Computed values

Formula & Space group & System & Theory & Remark & Result \\
\hline
Ba₂ZnN₂(1 0 1) & I4/mmm, tetragonal & outermost layer Ba, subsurface N & r2SCAN & The ionisation energy lies outside the usual range, so it may be wrong & outer atoms move out from slab middle (Ba) -0.10 Å \\
TiSnO₄(0 1 0) & Cmmm, orthorhombic & outermost layer O, subsurface TiSnO₂ & r2SCAN & - & outer atoms move out from slab middle (O) -0.01 Å \\
Sr(SCN)2 & C2/c & (100) surface, ending in S over C & r2SCAN & - & outer atoms move out from slab middle (S) 0.02 Å \\
Ba2TiO4 & P21/c & (010) surface, ending in half a plane of Ba2O2 over Ba, 2 O, Ti, O, O, Ti, 2 O, Ba and Ba2O2 & r2SCAN & - & outer atoms move out from slab middle (Ba) -0.18 Å; outer atoms move out from slab middle (O) -0.19 Å \\
cubic GaMo₄Se₈(1 0 0) & - & outermost layer 4 Se, subsurface 2 Mo & r2SCAN & - & outer atoms move out from slab middle (Se) 0.02 Å \\
CeCo₂Ge₂(1 0 3) & I4/mmm, tetragonal & outermost layer Co, subsurface Ge & r2SCAN & - & outer atoms move out from slab middle (Co) -1.03 Å \\
MgTe₂O₅(0 1 0) & Pbcn, orthorhombic & outermost layer MgO₃, subsurface 2 Te & r2SCAN & - & outer atoms move out from slab middle (O) 0.12 Å; outer atoms move out from slab middle (Mg) -0.30 Å \\
LaPt & Cmcm & (001) surface, ending in LaPt over LaPt & r2SCAN & - & outer atoms move out from slab middle (La) -0.06 Å; outer atoms move out from slab middle (Pt) -0.18 Å \\
MnGa2S4 & I-4 & (100) surface, ending in half a plane of S over half a plane of S and MnGa2 & r2SCAN & - & outer atoms move out from slab middle (S) 0.14 Å \\
Zr₅Si₂Te(1 0 1) & I4/mcm, tetragonal & outermost layer a half layer of Zr, subsurface Zr and Si & r2SCAN & - & outer atoms move out from slab middle (Zr) -0.12 Å \\
ZnSe2O5 & C2/c & (11-1) surface, ending in O over Se & r2SCAN & - & outer atoms move out from slab middle (O) -0.14 Å \\
Mn(OH)Cl(1 0 1) & Pnma, orthorhombic & outermost layer Cl, subsurface Cl & r2SCAN+U+rVV10 & - & outer atoms move out from slab middle (Cl) -0.73 Å \\
Ti₄VRh₃(1 0 0) & I4/mmm, tetragonal & outermost layer Ti₄VRh₃, subsurface Ti₄VRh₃ & r2SCAN & - & outer atoms move out from slab middle (Rh) -0.16 Å; outer atoms move out from slab middle (Ti) 0.02 Å; outer atoms move out from slab middle (V) 0.05 Å \\
vysotskite (palladium sulfide) & P4₂/m, tetragonal & (1 2 1) surface plane, outermost layer S, subsurface S and Pd & r2SCAN & - & outer atoms move out from slab middle (S) -0.09 Å \\
Cs4MnAs2S8 & P-1 & (-111) surface, ending in S over 2 Cs & r2SCAN+rVV10 & - & outer atoms move out from slab middle (S) 0.06 Å \\
NbSbF10 & P-1 & (010) surface, ending in F over F and F & r2SCAN+rVV10 & - & outer atoms move out from slab middle (F) 0.04 Å \\
alpha-potassium yttrium tungstate(0 0 1) & - & outermost layer O, subsurface O and O & r2SCAN & - & outer atoms move out from slab middle (O) 0.29 Å \\
LaCuSn(101̄0) & P6₃/mmc, hexagonal & outermost layer a half layer of La, subsurface CuSn & r2SCAN & - & outer atoms move out from slab middle (La) -0.17 Å \\
ilmenite-type manganese metastannate(011̄2) & - & outermost layer O, subsurface O and Mn & r2SCAN+U & - & outer atoms move out from slab middle (O) -0.05 Å \\
TaNbB(1 1 0) & Cmcm, orthorhombic & outermost layer Nb, subsurface Ta & r2SCAN & - & outer atoms move out from slab middle (Nb) -0.21 Å \\
ordered Y₂Mg₀.₅Zn₀.₅Ag(0001) & R3̄m, rhombohedral & outermost layer a half layer of Mg, subsurface Y & r2SCAN & - & outer atoms move out from slab middle (Mg) -0.08 Å \\
cubic potassium hexafluoromanganate(IV) & - & (1 1 0) surface plane, outermost layer 2 F, subsurface K₂MnF₂ & r2SCAN+U & - & outer atoms move out from slab middle (F) -0.12 Å \\
C₁₀H₈Br₄CdN₂(0 1 0) & P2₁/c, monoclinic & outermost layer H, subsurface Br, C (out of CN), a half layer of C, H, a half layer of C, a half layer of C, H, a half layer of C, N (out of CN), H and Br & r2SCAN+rVV10 & - & outer atoms move out from slab middle (H) -0.18 Å \\
CaCu5-type ThFe₅(101̄1) & - & outermost layer a half layer of Fe, subsurface Fe and ThFe₂ & r2SCAN & - & outer atoms move out from slab middle (Fe) -0.20 Å \\